Calculated properties

HSE06 predicts that an N dangling bond (backed by two Al and one Ga) with Se in place of the N near the interface of SiO2 on the polar faces of Al0.25Ga0.75N (1.0 Å into the Al0.25Ga0.75N from interface 2, the N face, (000-1), of Al0.25Ga0.75N against SiO2) (remark: one site in one model; not checked against measurements) has a passivation reaction energy (negative if exothermic) exchanging atoms with trigonal Se and N2 molecules (Fermi level at mid-gap of Al0.25Ga0.75N) of -0.25 eV.